Computed values

With r²SCAN+rVV10, we obtain for the reaction O-H* + O-GeMe3* → (O)2GeMe2* + CH4 (later ligand exchange; following O-H* + GeMe4 → O-GeMe3* + CH4; the grafted Ge is bonded to one O of the surface) on amorphous SiO$_{2}$ with a surface OH density of 4.1 nm⁻² (simulation box cross-sectional area: 1.45 nm2) (remark: one patch of a glass that a learned potential made) an E$_{HOMO}$ (slab, vs. vacuum, after reaction, any gas product removed) of -7.56 eV, an energy of the slab's lowest unoccupied state relative to the vacuum level after reaction and removal of any gas-phase product of -1.52 eV and a μ$_{after}$ − μ$_{before}$ for the surface in this step (per cell, outward component, without any gaseous product) of 0.01 e Å.